Calculated properties

Al2O3 (amorphous, 7.2 surface OH per nm²), Si atom (in SiH3; bonded to 3 H, and to O of the surface) of the adsorbed product of the step O-H* + SiH3(NiPr2) → O-SiH3* + HNiPr2, coverage = 0.90/nm2 by r2SCAN+rVV10 (remark: one small patch, and a learned potential made the glass; the surface is metastable, as it has a lower form; the product may have lower forms) -> shortest bond length Si-H 1.48 Å, longest bond length Si-H 1.50 Å, bond length Si-O (to the surface) 1.61 Å, height above the adsorbate-free surface's top heavy atom 0.2 Å
monoclinic HfO2, In incorporated on the Hf sublattice complexed with the Li interstitial, charge +1, spin 1/2, about C1 symmetry, nucleus: O with 3 Hf at 2.04 to 2.12 Å, 2.78 Å from the atom with the most spin by HSE06 -> principal ¹⁷O hyperfine value (smallest in size) 0.99 MHz, principal ¹⁷O hyperfine value (middle in size) 1.26 MHz, principal ¹⁷O hyperfine value (largest in size) -14.0 MHz, core-polarization part of the isotropic ¹⁷O hyperfine coupling 4.23 MHz
hydroxylated wz-ZnO(10-10) (surface densities in nm⁻²: terminal OH 3.0, bridging OH 3.0, H2O 3.0), band of the Zn-O stretch of OH bonded to Zn (4 modes per cell), supercell cross-section 1.3 nm² by rev-vdW-DF2 (remark: such values missed their lab check in r2SCAN+rVV10) -> harmonic wavenumber (intensity-weighted mean) 463 cm-1
Ge(100)-(2×1) fully covered by OH–Ge–Ge–H dimers, all oriented the same way within the row, etch step (*Ge)2(*GeH)Ge(OH) + HCl(g) → (*Ge)(*GeH)GeCl(OH) + *GeH (HCl breaking the Ge-Ge back bond), reactive Ge, pre-reaction bond lengths O 1.80, Ge 2.44, Ge 2.45, Ge 2.52 Å, 2.45 Å bond broken, 1.28 nm² supercell by HSE06-D3(BJ)//r2SCAN+rVV10 with a ωB97M-V cluster correction (remark: r2SCAN+rVV10 missed its lab check on barriers; a higher saddle may lie on the way; a lower path may exist; the saddle covers only a later part of the step; the saddle covers only part of the step) -> reverse barrier 1.82 eV
luzonite Ga3AlAs4 (P-43m), interstitial Li, an ordered alloy by r2SCAN with HSE06 band edges + a hydrogenic model with r2SCAN's band mass (remark: a lower state may be missing) -> transition level above valence band (+1/0) 1.66 eV, transition level below conduction band (+1/0) 0.01 eV
monoclinic ZrO2 (P2_1/c, no. 14), Cl incorporated on the O sublattice complexed with Sc incorporated on the Zr sublattice, charge -1, spin 1/2, on the O site with 3 Zr at a mean 2.09 Å, about C1 symmetry, nucleus: Zr with 6 O at 2.11 to 2.28 Å and 1 Cl at 2.44 Å, with the most spin by DD-PBE0 on HSE06 geometries (remark: hardly checked against measurements for such a metal; much of the isotropic part may be the PAW potential's error; the isotropic part is numerically unsure by about 3 MHz; the orbital term is left out, and may be large; the isotropic part lacks core polarization) -> isotropic ⁹¹Zr hyperfine coupling a 66.1 MHz
α-cristobalite SiO2(101) surface with 4.9 single silanol groups per nm², surface O atom (bonded to H and Si, and to Cu of the adsorbate; level with the adsorbate-free surface's top heavy atom) beside the adsorbed product of the step O-H* + Cu(dmap)2 → O-Cu(dmap)* + Hdmap (dmap = 1-dimethylamino-2-propoxo), coverage = 0.61/nm2 by r2SCAN ΔSCF on r2SCAN+rVV10 geometries (remark: its lab check passed, but had no case like this; the product may have lower forms) -> core-level O 1s binding energy (from the vacuum level of the adsorbate-free surface, calibrated to one measured line) 538.89 eV, core-level O 1s binding-energy shift (relative to the substrate's own line) 0.92 eV, initial-state part of the O 1s shift (relative to the substrate's own line) 0.86 eV, final-state (screening) part of the O 1s shift (relative to the substrate's own line) 0.06 eV
rutile GeO2 (P4_2/mnm, no. 136), Ni incorporated on the Ge sublattice, charge -2, spin 1, about D2h symmetry, nucleus: O with 2 Ge at 1.81 Å and 1 Ni at 1.99 Å, 1.99 Å from the atom with the most spin, mean of 4 alike by HSE06 -> isotropic ¹⁷O hyperfine coupling a -27.1 MHz, axial ¹⁷O hyperfine coupling b (A∥ = a + 2b) -4.47 MHz, net spin on the atom (in its Voronoi cell) 0.040 electrons, net s spin on the atom (in its PAW sphere) 0.006 electrons, net p spin on the atom (in its PAW sphere) 0.032 electrons
V_N near the Al0.5Ga0.5N/GaN(0001) interface, with the Al0.5Ga0.5N pseudomorphic, 6.1 Å into Al0.5Ga0.5N from interface 1, Ga-face GaN (0001) / Al0.5Ga0.5N, mixed 2 Al, 2 Ga coordination by HISS (remark: one site in one model; a metastable level in HSE06; the same calculation in HSE06 missed its lab check) -> transition level above valence band of GaN (+3/+2) 1.01 eV, transition level above valence band of GaN (+2/+1) 0.97 eV
gaseous GaH3(OMe2), name: (dimethyl ether)trihydridogallium by binary-encounter-Bethe (BEB) theory on G0W0 levels//ωB97X-D3(BJ) (remark: not checked against measurements) -> electron energy at the peak of the ionization cross section 77 eV
the first intermediate in the aqueous cleavage of the Si-Ge bond of Si(GeH3)(OH)2-GeH3 (a cluster model of SiGe) by OH⁻, 2 further explicit waters, etchant at 1 mol/L, associative path; at this point: adduct by B3LYP-D4/C-PCM -> Si-Ge distance (bond to the leaving group) 2.609 Å
amorphous gallium zinc oxide with an atomic Ga:Zn ratio of 1:5, Zn atom (bonded to 4 O; 3.14 Å from the defect) at interstitial H (charge -1; as a hydroxyl; nearest metals Zn at 2.4 Å, Zn at 2.5 Å, Zn at 2.6 Å, Zn at 2.6 Å and Zn at 2.8 Å) by HSE06 on r2SCAN geometries (remark: such values missed their lab check; a learned potential made the glass; it may ionize in a larger cell; metals trap two of the electrons, and in HSE06 such forms are almost never as stable as charge +1; includes a lasting rearrangement of the glass; the sign means little, as η is near 1) -> quadrupole coupling C_Q of ⁶⁷Zn -15.9 MHz